First-principles data

| crystal | symmetry | system | functional | birefringence at 10600 nm | shortest phase-matched harmonic [nm] |
|---|---|---|---|---|---|
| In3Zn2Li2P5 | I-4m2 | wavelength: 10600 | crystal optics for second-harmonic generation (r2SCAN+rVV10's bands, shifted to HSE06's gap) | 0.033 | 1785 |